| compound | symmetry | case | theory | remark | work function Φ [eV] |
|---|---|---|---|---|---|
| YbAuSb | - | slab model of the (10-10) surface, approximately 8 Å thick | DFT-PBEsol | - | 4.41 |
| Ta2NbVN4 | P-6m2 | (11-20) surface, 4.3 Å film | DFT-PBEsol | - | 4.01 |
| CeCu2Si2 | I4/mmm | (100) surface, 6.0 Å film | DFT-r2SCAN | - | 4.00 |
| tetragonal CaAg2GeSi | I4mm | (100) slab, slab thickness = 4.3 Å | HSE03 | - | 3.67 |
| Sr4IrPd | C2/c | (001) surface, 12.8 Å film | MS-B86bl | - | 2.37 |
| tetragonal Ag8In | I4/mmm | (001) slab, slab thickness = 8.3 Å | DFT-r2SCAN | - | 4.26 |
| Ca3Ag2Zn | Cmmm | (100) surface, 10.2 Å film | DFT-HSE06 | - | 2.74 |
| trigonal YScPd2Ga2 | P-3m1 | (11-20) slab, slab thickness = 8.8 Å | vdW-DF3-opt1 | - | 4.23 |
| tetragonal RuIr2Co | I4/mmm | (100) slab, slab thickness = 7.5 Å | DFT-r2SCAN | doubtful | 5.07 |
| orthorhombic Cs2Ni3Te4 | Fmmm | (110) slab, slab thickness = 11.4 Å | DFT-PBEsol | - | 3.20 |
| orthorhombic Ag2CuSn | Pmmn | (100) slab, slab thickness = 9.2 Å | DFT-PBEsol | - | 4.60 |
| RuRh2Pt | I-4m2 | (100) surface, 3.8 Å film | HSE03 | - | 5.28 |
| tetragonal Ni2AuIn | I-4m2 | (100) slab, slab thickness = 5.7 Å | DFT (LDA) | - | 4.62 |
| tetragonal Fe4Al3 | I4/mmm | (001) slab, slab thickness = 9.8 Å | DFT-PBEsol | - | 3.74 |
| Mg4PdZn2 | - | slab model of the (0001) surface, ≈7-Å-thick layer with the outermost Mg substituted by Cd, indices in the ordered crystal's lattice basis | DFT-r2SCAN | - | 4.12 |
| tetragonal Zr4Al | I4/m | (110) slab, slab thickness = 9.9 Å | DFT-HSE06 | - | 3.31 |
| trigonal RuI3 (ruthenium(III) iodide) | P-31m | 2D slab, 1 monolayer | MGGAC | - | 5.66 |
| tetragonal CeIr2Ge2 | P4/nmm | (100) slab, slab thickness = 4.2 Å | DFT-r2SCAN | doubtful | 3.68 |
| monoclinic La3Au4Sn2 | C2/m | (010) slab, slab thickness = 7.0 Å | DFT-PBEsol | - | 3.77 |
| Mn2CoO6 | - | point defect Tc(Mn) in a sheet, 1 out of 8 | DFT-PBEsol | - | 7.21 |
| monoclinic NiCu2Sn4 | C2/m | (001) slab, slab thickness = 10.3 Å | DFT (LDA) | - | 4.60 |
| cubic BaCaZnIn | F-43m | (110) slab, slab thickness = 8.3 Å | BEEF-vdW | - | 3.18 |
| trigonal Ti3WAl2C2 | P3m1 | (11-20) slab, slab thickness = 4.5 Å | HSE03 | - | 3.78 |
| FeIr2 | C2/m | (100) surface, 4.7 Å film | DFT-r2SCAN | not the ground state; doubtful | 5.09 |